First-principles data

Calculations on Ca4Ti4O11 (P1) with r²SCAN+U yield an elastic constant (C44) of 92.9 GPa, an elastic constant (C55) of 87.4 GPa, an elastic constant (C66) of 69.3 GPa, an elastic constant (C14) of 1.2 GPa, an elastic constant (C15) of 1.9 GPa and an elastic constant (C16) of 6.1 GPa. Calculations on La2Au2Bi (P4/mbm) with r²SCAN+rVV10 yield an interband ε2 (0.5 eV) of 42, an interband ε2 (0.75 eV) of 44, an interband ε2 (1 eV) of 39, an interband ε2 (1.25 eV) of 30, an interband ε2 (1.5 eV) of 27 and an interband ε2 (2 eV) of 17. With r²SCAN+rVV10 shifted to the HSE06 gap, we obtain for Rb2Ca2AsP (P4mm) a calculated onset above band gap of 0.33 eV, an onset of direct absorption at 10 per μm of 2.86 eV, a direct absorption at 589 nm of 0.00 per μm and an efficiency of an ideal solar cell 0.5 μm thick by direct absorption of 10.5 %. With DFT (r2SCAN), we obtain for V5Fe4Ru (P4/mmm) an electrons per atom (filled shells, V 3d) of 3.9, a band centre from the Fermi level (filled shells, V 3d) of -2.42 eV, an electrons per atom (filled shells, Fe 3d) of 6.7, a band centre from the Fermi level (filled shells, Fe 3d) of -3.02 eV, an electrons per atom (filled shells, Ru 4d) of 7.3 and a band centre from the Fermi level (filled shells, Ru 4d) of -3.51 eV.